## chalcopyrite MgSiAs2(1 1 6) [I-42d]
r2SCAN+rVV10 results
surface energy σ: 0.97 J/m2

## VMnGa5 [Cmmm], (130) surface
r2SCAN meta-GGA results
surface energy σ: 1.29 J/m2

## CaPt3Al2(10-10) [P6/mmm]
r2SCAN meta-GGA results
surface energy σ: 1.65 J/m2

## YZnAsO(1 0 2) [P4/nmm]
r2SCAN+rVV10 results
surface energy σ: 0.92 J/m2

## NaSr2AlP3(2 1 0) [C2/m]
r2SCAN meta-GGA results
surface energy σ: 0.74 J/m2

## NaCuS2 [Pnnm], (031) surface
r2SCAN+rVV10 results
surface energy σ: 0.38 J/m2

## wurtzite GaP(10-10)
r2SCAN meta-GGA results
surface energy σ: 0.78 J/m2
measured: GaP (zinc-blende, F-43m): surface energy 1.9 J/m² ((110) face)

## C15 ZrMo2(3 1 1)
r2SCAN meta-GGA results
surface energy σ: 2.73 J/m2

## FeGe(3 1 1) [C2/m]
r2SCAN meta-GGA results
surface energy σ: 1.26 J/m2

## Cs2TlYBr6(1 1 0) [Fm-3m]
r2SCAN+rVV10 results
remark: perhaps lowered by a distortion
surface energy σ: 0.16 J/m2

## NbNi(01-12) [R-3m]
r2SCAN meta-GGA results
surface energy σ: 2.59 J/m2

## Sr4Nb4O11(1 1 1) [P4/mmm]
r2SCAN meta-GGA results
surface energy σ: 1.29 J/m2